Calculated properties

compound; symmetry; method; mass per unit volume [g/cm³]; E_compound − E_competing phases [meV atom⁻¹]; E_coh [eV/atom]; electronic density of states at the Fermi level N(E_F) [per eV per atom]
Hf3N2; P6_3mc; r2SCAN+rVV10; 13.61; 45; 7.56; 0.34